At the r2SCAN meta-GGA level, O vacancy in amorphous In–Ga–O with a cation ratio In:Ga of 1:5 (Fermi level at the conduction band minimum, against ½O2) (remark: a learned potential made the glass; not checked against measurements) shows a standard deviation over samples of the formation energy at the most stable site, charge +2 of 0.16 eV and a standard deviation over samples of the formation energy at the most stable site, charge 0 of 0.20 eV.